formula & case & theory & remark & result \\
\hline
N vacancy near the interface of Si$_3$N$_4$ on the polar faces of GaN & in GaN, 3.3 Å from interface 2 (GaN (000$\bar{1}$), N face, against Si$_3$N$_4$), 4 Ga neighbours & HSE06 & one site in one model & net spin magnetic moment in charge state +2 1 μB; minimum Ga–Ga distance across the vacancy (q = +2) 3.40 Å; maximum Hirshfeld spin moment on a single atom (Ga), charge state +2 0.20 μB \\
the reaction Ti(C2H5)F3* → TiF3* + C2H5* on Al-terminated Al3Ti(110) & - & harmonic transition-state theory on optB88-vdW//rev-vdW-DF2 & the same calculation in rev-vdW-DF2 missed its lab check on barriers & log10 of the rate constant of the forward reaction in s⁻¹ at 200 °C 3.7; log10 of the rate constant of the forward reaction in s⁻¹ at 300 °C 5.5; log10 of the rate constant of the forward reaction in s⁻¹ at 400 °C 6.8; 300 °C reverse rate constant per site at unit coverages, log10(k/s⁻¹) 9.4 \\
the gas-phase insertion SiH2Cl2 + SiH2 → SiH2ClSiH2Cl & - & r2SCAN-D4//ωB97X-D3(BJ) & the same calculation in ωB97M-V missed its lab check on activation energies & H(TS) − H(separated reactants) at 298 K on the singlet (S = 0) surface -57.9 kJ/mol \\
SrZrO$_3$ (perovskite, 8 f.u. cell, 2 Ca in place of Sr) & one special quasirandom structure, stress-free & r2SCAN+rVV10 & not checked against measurements & formation energy relative to 0.75 perovskite SrZrO$_3$ + 0.25 perovskite CaZrO$_3$ 38.2 meV per formula unit \\
In_Co defect 4.3 Å beneath the Co/Si-terminated (100) surface of CoSi & - & rev-vdW-DF2 & this method missed its lab check on pure metals; the clean slab may be magnetic & In-for-Co substitutional energy with μ(In) = E(InH$_3$, gas) − (3/2)E(H$_2$, gas) and μ(Co) = E(FM bulk Co) per atom 2.18 eV \\
gaseous ZnMe(NEtMe) & name: (ethylmethylamido)(methyl)zinc & ωB97M-V//ωB97X-D3(BJ) & the ion is at best metastable & Zn-centred 4s character of the orbital holding the additional electron in the structurally relaxed anion 40 %; C-centred 2p character of the orbital holding the additional electron in the structurally relaxed anion 9 %; C-centred 2s character of the orbital holding the additional electron in the structurally relaxed anion 5 %; fraction of the relaxed anion's excess-electron orbital outside the occupied free-atom shells 38 %; rms radius of the added electron's orbital at the anion equilibrium geometry 2.5 Å \\
reaction Ni(dmap)2* → Ni(dmap)* + dmap* on Ni-terminated δ-Ni2Si(100) (axes b < a < c) & dmap: 1-dimethylamino-2-propoxide & optB88-vdW//rev-vdW-DF2 & the same calculation in rev-vdW-DF2 missed its lab check; DFT didn't follow the whole path & E$_{TS}$ − E$_{IS}$, with the adsorbed reactant as initial state 0.52 eV; E$_{TS}$ relative to the gas-phase reactant -2.29 eV \\
vitreous HfAl$_2$O$_5$ & reaction Al-O + NH3 → Al-NH2 + H-O of one molecule with one Al-O bond, one scissile bond of 1.8 Å selected for a low-lying transition state, with 4 O around the target Al and 3 Al around the leaving O, whose other bonds are at 120° and 131° to it & PBE0-D3(BJ) on r2SCAN+rVV10 geometries & barely checked against measurements; a learned potential made the glass; other bonds change too; probably about 0.2 eV too low, to judge by coupled cluster on molecules; the search is unsure in glasses with a metal; includes a lasting rearrangement of the glass & TS energy (relative to the isolated molecule and bare glass) 0.53 eV \\
Ni_Al defect 4.3 Å beneath the Al/Rh-terminated (110) surface of RhAl & - & r2SCAN+rVV10 on rescaled rev-vdW-DF2 geometries & the same calculation in rev-vdW-DF2 missed its lab check on pure metals & ΔE$_{subst}$ with ferromagnetic Ni(s) as source and Al(s) as sink 2.40 eV \\
the reaction Al(Me-amd)* → Al* + Me-amd* on Al-terminated θ-CuAl2(001) precovered with 8.2 N per nm² & 1.46 nm² cell, Me-amd: N,N'-dimethylacetamidinate & rev-vdW-DF2 & this method missed its lab check on clean surfaces' barriers; the surface itself rearranges; the saddle has no imaginary mode on a rigid slab; the search may have missed a lower arrangement of the layer; may include a further rebuilding of the surface; the barrier may be too low, as DFT didn't follow the whole path; DFT didn't follow the whole path & E$_{TS}$ − E$_{IS}$, with the adsorbed reactant as initial state 1.15 eV \\
Hf$_{0.5}$Zr$_{0.5}$O$_2$ + 6.25 at.% Gd (cation basis), orthorhombic Pbca, antipolar, with 1.56% of O sites empty to balance the dopant charge & on a (001) polar-phase template at -2% epitaxial strain, in its own energetically favored orientation, one Hf$_{15}$Zr$_{15}$Gd$_2$O$_{63}$ quasirandom configuration & LDA & not checked against measurements & smallest pseudocubic lattice constant 4.915 Å; intermediate pseudo-cubic cell parameter 5.109 Å; length of the longest pseudocubic cell edge 5.220 Å \\
low quartz (SiO$_2$) & Hg-on-Si substitution (HgSi), minimum-energy configuration at every charge state & HSEsol & not checked against measurements & relaxation volume ΔV$_{rel}$ of the -2 charge state, Fermi energy at the valence band edge 22.9 Å³; relaxation volume for q = -2, E$_F$ at the CBM -10.4 Å³; strain derivative of the defect formation energy, dE_f/dε, for biaxial tension in the (001) plane, q = -2, E$_F$ at the VBM -99 meV/%; lowest slope of formation energy vs. tensile strain among defect orientations, uniaxial stress along [100], charge -2, Fermi level at the valence band maximum -67 meV/%; maximum strain derivative of the defect formation energy over orientations, uniaxial tension along [100], charge state -2, Fermi level at the VBM -4 meV/% \\
amorphous In-Ga oxide (In:Ga = 3:1) & O atom (bonded to 2 In and 1 Ga; 3.09 Å from the defect) at an O vacancy holding one H (charge -1; as H on metal; the missing O was bonded to 3 In and 1 Ga; nearest metals Ga at 1.6 Å, In at 2.3 Å, In at 2.6 Å, In at 3.0 Å and In at 3.6 Å) & r²SCAN & not checked against measurements; a learned potential made the glass; it may ionize in a larger cell; metals trap two of the electrons, and in HSE06 such forms are almost never as stable as charge +1; without the cell's charged background, about 0.2 eV higher per unit of positive charge; with the core hole its sign may differ & ΔE$_B$(O 1s, initial state) with respect to the pristine-film O average 0.13 eV; O 1s binding energy shift in the initial-state approximation, relative to the same atom without the defect 0.30 eV \\
HfO$_2$ in the polar orthorhombic (Pca2₁) phase with anion-site N (3.12%) and compensating vacancies on 1.56% of the O sites & monodomain (111) film under +2% biaxial epitaxial strain, Hf$_{32}$O$_{61}$N$_2$ cell, long axis along 1, polarization (relative to fluorite) along 3 & LDA & not checked against measurements & piezoelectric strain coefficient d$_{33}$,f of a clamped thin film, normal to the film plane -0.09 pm/V \\
Ta$_{36}$Si$_{54}$N$_{10}$ in amorphous form & quenched from the melt & GGA-PBEsol & a learned potential made the glass & density (ρ) 9.06 g/cm^3 \\
amorphous multicomponent oxide with In, Ga and Zn cations in a mole ratio of 2:1:2 & Ga atom (bonded to 4 O; 3.74 Å from the defect) at interstitial H (charge -1; as a hydroxyl; nearest metals Zn at 2.3 Å, Ga at 2.5 Å, Ga at 2.5 Å, Zn at 2.6 Å and Zn at 2.8 Å) & r²SCAN & not checked against measurements; a learned potential made the glass; metals trap two of the electrons, and in HSE06 such forms are almost never as stable as charge +1; without the cell's charged background, about 0.2 eV higher per unit of positive charge; with the core hole its sign may differ & ΔE$_B$(Ga 1s, initial state) with respect to the pristine-film Ga average 0.15 eV; Ga 1s binding energy shift in the initial-state approximation, relative to the same atom without the defect 0.23 eV \\